Simulation summary

Calculations on Ru_Al at the Σ5 (210)[001] STGB of CsCl-type RuAl (one antisite atom per 1.19 nm²) with GGA-PBEsol (remark: not checked against measurements) yield an E$_{seg}$,min (from a substitutional site in bulk RuAl, negative if bound) of -0.83 eV.